First-principles data

The (100) surface plane of InCuAu2 (I4/mmm) (film thickness 4.2 Å) was studied in DFT-PBEsol, where its surface energy per unit area equals 0.93 J/m^2.
Within MS1, the (010) surface plane of Ni3Si4 (C2/m) (film thickness 7.2 Å) (remark: doubtful: it includes the strain energy of another functional's geometry) is found to have a surface energy per unit area of 1.91 J/m^2.
Within r2SCAN+rVV10, the (100) surface plane of NiRhCaSi2 (I-4m2) (film thickness 7.9 Å) is found to have a surface energy per unit area of 1.79 J/m^2.
Within DFT-HSE06, the (101) surface plane of In4AuTi5 (P4/mmm) (film thickness 11.7 Å) (remark: doubtful: it includes the strain energy of another functional's geometry) is found to have a surface energy per unit area of 1.70 J/m^2.
Within TM, the (001) surface plane of perovskite ScYO3 (film thickness 5.4 Å) (remark: doubtful: it includes the strain energy of another functional's geometry) is found to have a surface energy per unit area of 1.60 J/m^2.
The (010) surface plane of Bi3AsSe2 (C2/c) (film thickness 20.7 Å) was studied in DFT-r2SCAN, where its surface energy per unit area equals 0.17 J/m^2.
The (110) surface plane of CuAu3Hf2 (P4mm) (film thickness 9.8 Å) was studied in HISS (remark: doubtful: it includes the strain energy of another functional's geometry), where its surface energy per unit area equals 1.27 J/m^2.
Within DFT-PBEsol, the (100) surface plane of Ga2Ca2Sr (I4/mmm) (film thickness 7.3 Å) is found to have a surface energy per unit area of 0.61 J/m^2.
Within DFT-PBEsol, the (11-20) surface plane of PtB (P-3m1) (film thickness 7.7 Å) is found to have a surface energy per unit area of 2.10 J/m^2.
Within DFT-r2SCAN, the (100) surface of MnAu2Ag (I-4m2) (4.0 Å film) is found to have a surface energy per unit area of 1.17 J/m^2.
The (101) surface of Mg4AlSn (P4/mmm) (11.6 Å film) was studied in PET-MAD-S 1.6 (machine-learned potential), where its surface energy per unit area equals 0.60 J/m^2.
Within MACE-MPA-0 (machine-learned potential), the (10-11) surface of RuIr2Si2 (P-3m1) (11.4 Å film) is found to have a surface energy per unit area of 2.09 J/m^2.